r2SCAN+rVV10 gives an As substitutional on S (As_S) in monoclinic ordered In₀.₅Ga₀.₅S₀.₅Se₀.₅ (C2/m, monoclinic) (1 of 6 replaced) a ΔE_sub of 2.0 eV. DFT-PBEsol predicts that a Br substitutional on Te (Br_Te) (site 1 of 3) in monoclinic MgHg₂Te₃ (Cc, monoclinic) (1 of 18 replaced) (remark: doubtful) has a ΔE_sub of -0.1 eV. r2SCAN+SOC predicts that Sr substituting for Sc in Sc2IrO6 (P42/mnm) (1 in 8) (remark: doubtful: it includes the strain energy of another functional's geometry) has a ΔE_sub of 4.4 eV. optB88-vdW predicts that a Ti substitutional on Sc (Ti_Sc) in tetragonal Sc₂CoAl₈ (P4/mmm, tetragonal) (1 of 8 replaced) (remark: doubtful: it includes the strain energy of another functional's geometry) has a ΔE_sub of 0.5 eV. r2SCAN+SOC predicts that a Cl substitutional on S (Cl_S) in rhombohedral Zr₂PS₂ (R3̄m, rhombohedral) (1 of 14 replaced) (remark: doubtful: it includes the strain energy of another functional's geometry) has a ΔE_sub of -0.4 eV. DFT-PBEsol predicts that a C substitutional on B (C_B) in tetragonal BaPt₄B₄ (I4/m, tetragonal) (1 of 12 replaced) has a ΔE_sub of 2.4 eV. PET-MAD-S 1.6 (machine-learned potential) predicts that I substituting for Te (site 3 of 4) in TiMo3Te8 (Pmm2) (1 in 16) (remark: doubtful: it includes the strain energy of another functional's geometry) has a ΔE_sub of -0.2 eV. DFT-PBEsol predicts that Se substituting for P (site 1 of 6) in InAlP2 (Cm) (1 in 18) (remark: doubtful) has a ΔE_sub of 0.3 eV. DFT-r2SCAN predicts that a Sn substitutional on Bi (Sn_Bi) (site 3 of 4) in triclinic BiBr (P1̄, triclinic) (1 of 16 replaced) (remark: doubtful: it includes the strain energy of another functional's geometry) has a ΔE_sub of 0.9 eV. DFT-r2SCAN predicts that a Pb substitutional on Mo (Pb_Mo) (next to 2 V and 6 W) in orthorhombic VW₅Mo₆ (Immm, orthorhombic) (1 of 12 replaced) has a ΔE_sub of 3.1 eV. DFT-HSE06 predicts that an Al substitutional on Sn (Al_Sn) in monoclinic Au₇AgSn₂Sb₂ (C2/m, monoclinic) (1 of 8 replaced) (remark: doubtful: it includes the strain energy of another functional's geometry) has a ΔE_sub of -0.3 eV. vdW-DF gives Ga substituting for Sn in Cd3SnSe4 (I-42m) (1 in 4) (remark: doubtful: it includes the strain energy of another functional's geometry) a ΔE_sub of -0.1 eV. r2SCAN+SOC gives a Sn substitutional on Al (Sn_Al) (10-fold site) in orthorhombic LaAl (Cmcm, orthorhombic) (1 of 16 replaced) (remark: doubtful: it includes the strain energy of another functional's geometry) a ΔE_sub of -0.6 eV. DFT (LDA) gives S substituting for N (site 2 of 2) in CaSiN2 (Pna21) (1 in 16) (remark: doubtful: it includes the strain energy of another functional's geometry) a ΔE_sub of 2.9 eV. r2SCAN+SOC predicts that a Si substitutional on Ga (Si_Ga) (next to 6 Mg and 3 Sc) in trigonal MgScGa (P31m, trigonal) (1 of 9 replaced) has a ΔE_sub of 0.2 eV. PET-MAD-S 1.6 (machine-learned potential) predicts that Pb substituting for Ti in Ti6Al2O (Fm-3m) (1 in 24) has a ΔE_sub of 2.3 eV.